First-principles data

Crystal & Space group & Method & Calculated band gap including spin-orbit coupling [eV] & Decomposition energy (negative if stable) [meV atom⁻¹] \\
\hline
Sr$_3$PbO$_4$ & Fmm2, orthorhombic & HSE06 hybrid DFT & 2.82 & 19 \\